Simulation summary

crystal & case & functional & remark & thermochemical reaction threshold ΔE(0 K) [eV] \\
\hline
electron-attachment-induced cleavage of vapor-phase MoO$_{2}$F$_{2}$ into neutral MoO$_{2}$F and the atomic fluorine anion & - & B2GP-PLYP-D3(BJ)//ωB97X-D3(BJ) & not checked against measurements & 2.34 \\
gas-phase dissociative electron attachment e⁻ + Ti(NH2)2(NMe2)2 → Ti(NH2)(NMe2)2 + NH2⁻ & - & B2GP-PLYP-D3(BJ)//ωB97X-D3(BJ) & not checked against measurements & 3.26 \\
dissociative electron attachment to gas-phase SnH(NH$_{2}$) producing SnH⁻ and NH$_{2}$ & - & ωB97M-V//ωB97X-D3(BJ) & not checked against measurements & 2.09 \\
the gas-phase dissociative ionization e⁻ + MnOCl → MnCl + O⁺ + 2 e⁻ & - & B2GP-PLYP-D3(BJ)//ωB97X-D3(BJ) & not checked against measurements & 17.42 \\
gas-phase InCl(OH)⁺ production via e⁻ + InCl(OH)$_{2}$ → InCl(OH)⁺ + OH + 2e⁻ & - & PBE0-D3(BJ)//ωB97X-D3(BJ) & not checked against measurements & 11.28 \\
gas-phase dissociative electron attachment e⁻ + Nb(OEt)4 → Nb(OEt)3⁻ + OEt & - & ωB97M-V//ωB97X-D3(BJ) & not checked against measurements; a structure keeps a stray imaginary mode & 3.74 \\
the gas-phase dissociative ionization e⁻ + ZnH(OEt) → ZnH + OEt⁺ (rearranged) + 2 e⁻ & - & r2SCAN-D4//ωB97X-D3(BJ) & not checked against measurements & 9.95 \\
gas-phase dissociative ionization e⁻ + SbH2(NMe2) → SbH(NMe2)⁺ + H + 2 e⁻ & - & PBE0-D3(BJ)//ωB97X-D3(BJ) & not checked against measurements & 9.32 \\
dissociative attachment of an electron to an isolated Fe(C3H5) molecule to give the allyl anion and atomic iron & - & PBE0-D3(BJ)//ωB97X-D3(BJ) & not checked against measurements; a ground state's spin is unsure & 1.04 \\
gas-phase dissociative ionization e⁻ + SeH(OiPr) → Se(OiPr) + H⁺ + 2 e⁻ & - & r2SCAN-D4//ωB97X-D3(BJ) & not checked against measurements & 16.46 \\
gas-phase dissociative electron attachment e⁻ + GaEtCl → GaCl + C2H5⁻ & - & PBE0-D3(BJ)//ωB97X-D3(BJ) & not checked against measurements & 1.11 \\
the gas-phase dissociative ionization e⁻ + CH2=C=CH2 → CH2C≡CH⁺ + H + 2 e⁻ & parent molecule: allene & PBE0-D3(BJ)//ωB97X-D3(BJ) & - & 12.54 \\